Compound	Symmetry	System	Functional	Result
Sn₃Ge₁₃	No. 8	neutral vacancy on the Sn sublattice (V_Sn) (site 1 of 3), 48-atom cell, Sn-rich	r²SCAN	formation energy 0.00 eV
Ag₄Br₃I	No. 121	neutral vacancy on the Br sublattice (V_Br) (site 1 of 2), 32-atom cell	r²SCAN	mean outward shift of the defect site's first shell of neighbours -0.932 Å; largest shift of a host atom 0.934 Å
WCr₅	No. 12	(100) facet, 8.6 Å film	GGA-PBEsol	work function 4.35 eV
Na₂MgCoF₆	No. 146	-	CAM-B3LYP	volume 11.7 Å³/atom